the reaction CH3CH2OH* → CH2CH2OH* + H* on Ru(0001) precovered with 1.3 PhEt per nm², 1.59 nm² cell, PhEt: ethylbenzene; harmonic transition-state theory on r2SCAN+rVV10//rev-vdW-DF2 (remark: the same calculation in rev-vdW-DF2 missed its lab check on clean surfaces' barriers; any barrier to entering the layer is left out); log₁₀ of the reaction probability per gas-surface collision at 300 °C, without blocking by the layer -2.7